First-principles data

optB88-vdW gives BiCa2Li2Sb [P-6m2] a formation energy of -1.0 eV per atom.